With HISS, we obtain for tin replacing germanium in orthorhombic Cu₂GeSe₃ (sublattice concentration 1/5) (remark: doubtful: the average over energy may be far from the value at the Fermi level itself, and can even change the other way) an average DOS within approximately ±0.4 eV of the Fermi level of 0.022 states/eV per atom.
Calculations on Ti4MoCu3 (P4/mmm) with r2SCAN yield a lattice parameter a of 3.136 Å and a c-axis lattice parameter of 12.01 Å.
Calculations on RbNiInCl6 (P312) with HSE06 yield a calculated largest Eg near the Fermi energy of 4.662 eV, a calculated energy separation between the highest filled and lowest empty states of 4.662 eV and a maximum site-projected spin moment of 1.702 μB.
Calculations on arsenic replacing sulfur (site 3 of 5) in MgPb₂Sn₂S₅ (R3m, no. 160) (sublattice concentration 1/15) with r²SCAN+rVV10 yield a calculated energy separation between the highest filled and lowest empty states of 0.000 eV.
With PET-OMat-S (machine-learned potential), we obtain for a (112̄0)-oriented surface of Ta₃NbC₂N₂ (P6̄m2, no. 187) (slab thickness = 4.5 Å) a surface energy γ of 2.57 J/m2.
Calculations on Mn substituting for Fe in FeNi2W (P4/mmm) (12.5% Mn) with r²SCAN+rVV10 yield an average DOS within approximately ±0.4 eV of the Fermi level of 0.741 states/eV per atom.
With MS0, we obtain for a (112̄0)-oriented surface of GaBNP (P3m1, no. 156) (slab thickness = 4.8 Å) (remark: doubtful: it includes the strain energy of another functional's geometry) a surface energy γ of 1.17 J/m2.
Calculations on tantalum replacing hafnium in Y₂HfN₃ (P3̄m1, no. 164) (sublattice concentration 1/4) with MACE-MPA-0 (machine-learned potential) yield a substitution energy of 1.86 eV.
With HSE06, we obtain for a film with its surfaces parallel to the (112̄0) planes of LaAg₂Zn (thickness ≈ 11 Å, indices referred to the ordered cell, Li substituted for the outermost Ag) a calculated bandgap energy of 0.00 eV.
With MS1, we obtain for Ba substituting for Sr in SrTa3O6 (R3m) (1 in 5) (remark: doubtful: it includes the strain energy of another functional's geometry) a substitution energy of -0.02 eV.
With TM, we obtain for a neutral nitrogen-site vacancy in Zr₆CN₂ (P3̄1m, no. 162) (27 atoms per supercell) an average DOS within approximately ±0.4 eV of the Fermi level of 0.838 states/eV per atom.
Calculations on antimony replacing silicon (site 2 of 2) in LuSi₂NbO₈ (I4̄, no. 82) (sublattice concentration 1/8) with r²SCAN+D3(BJ) yield a net spin magnetization integrated over the cell of 1 μB and a maximum site-projected spin moment of 0.158 μB.
With HSE06, we obtain for ordered FrBr₀.₈I₀.₂ (Immm, no. 71) a calculated direct band gap of 4.476 eV.
With PBEsol, we obtain for a (111)-oriented surface of Rb₂MnI₆ (Fm3̄m, no. 225) (slab thickness = 6.4 Å) a surface energy γ of 0.07 J/m2.
Calculations on a nanosheet of LaFI₂ (P6₃/mmc, no. 194) (2-layer) with HSE06+D3 yield a calculated direct band gap of 3.796 eV.
Calculations on the (110) surface of Ta5Mo4 (I4/mmm) (13.6 Å film) with PBEsol yield a work function of 4.76 eV.
Calculations on silicon replacing arsenic (site 6 of 6) in GaAlBAs₃ (Pm, no. 6) (sublattice concentration 1/24) with LDA (remark: doubtful: it includes the strain energy of another functional's geometry) yield a substitution energy of 0.73 eV.
Calculations on a (112̄0)-oriented surface of WCr₃Al₂C₂ (P3m1, no. 156) (slab thickness = 7.2 Å) with PBEsol (remark: doubtful) yield an average DOS within approximately ±0.2 eV of the Fermi level of 0.760 states/eV per atom, an electron spin polarization in an energy window around EF of 9.40 % and a maximum site-projected spin moment of 1.869 μB.
With sX-LDA, we obtain for a (110)-oriented surface of Fr₃FeF₆ (Fm3̄m, no. 225) (slab thickness = 6.8 Å) a maximum site-projected spin moment of 4.595 μB.
Calculations on a neutral Sc vacancy in Sc2CoAl3 (P63/mmc) (36-atom cell) with r²SCAN+rVV10 yield an average DOS within approximately ±0.4 eV of the Fermi level of 0.619 states/eV per atom.
With HSE06, we obtain for a neutral O vacancy (site 3 of 4) in Mg7NiO8 (P4/mmm) (32-atom cell, from the pure elements) (remark: doubtful: it includes the strain energy of another functional's geometry) an E_form of 7.10 eV.
With PBEsol, we obtain for a (010)-oriented surface of Sr₂Ir₂CuSi₃ (Amm2, no. 38) (slab thickness = 6.3 Å) an average DOS within approximately ±0.2 eV of the Fermi level of 0.596 states/eV per atom.
Calculations on Au₃Ag₄Sn₂ (C2/m, no. 12) with PBEsol yield a cell volume per atom of 18.1 Å3/atom.
Calculations on the (010) surface of Sr2AlGeP (P21/m) (8.5 Å film) with LDA yield a CBM depth below vacuum of 2.35 eV.
Calculations on Al₃GaSb₂As₂ (Cmm2, no. 35) with GW (G0W0 from PBEsol) yield a calculated bandgap energy of 0.99 eV.
Calculations on a neutral Se vacancy in a sheet of Zr2TiSe6 (36-atom cell) with HSE06 yield a work function of 4.95 eV.
With PBEsol, we obtain for Mn₅Te₆ (R3̄, no. 148) a transverse acoustic velocity vT in polycrystalline form of 2.090 km s⁻¹ and a θD^el of 247.2 K.
Calculations on a (100)-oriented surface of WFe₂Ni (I4̄m2, no. 119) (slab thickness = 5.4 Å) with PBEsol yield a net magnetization of 0.84 Bohr magnetons per atom.
With vdW-DF-C09, we obtain for a film with its surfaces parallel to the (101̄0) planes of TiCoGe (thickness ≈ 10 Å, indices referred to the ordered cell, Pd substituted for the outermost Co) an average DOS within approximately ±0.2 eV of the Fermi level of 0.866 states/eV per atom.
Calculations on cobalt replacing copper (site 2 of 2) in Cu₃SiTe₄ (I4̄2m, no. 121) (sublattice concentration 1/12) with LDA yield an average DOS within approximately ±0.4 eV of the Fermi level of 0.460 states/eV per atom, an electron spin polarization in an energy window around EF of -6.88 %, a net spin magnetization integrated over the cell of 2.282 μB and a maximum site-projected spin moment of 1.755 μB.
Calculations on a (010)-oriented surface of ordered Mg₀.₅Cd₀.₅S (Cm, no. 8) (slab thickness = 10.2 Å) with HSE06 yield an average nearest-neighbor distance of 2.433 Å, a z_max − z_min of the slab's atomic positions of 8.505 Å and a minimum interatomic distance of 2.360 Å.
With r2SCAN, we obtain for selenium replacing bromine in BeCu₂Br₄ (I4̄2m, no. 121) (sublattice concentration 1/20) a calculated largest Eg near the Fermi energy of 2.218 eV and a calculated energy separation between the highest filled and lowest empty states of 0.058 eV.